DFT results

KFeCr2O8 in C2/m
functional: r2SCAN
largest atomic moment: 3.83 μB
magnetisation: 0.00 T
lead of parallel spins over the best other order: -18 meV per magnetic atom

Al3MoO6 in Pna21
functional: r2SCAN+U
calculated band gap: 3.8 eV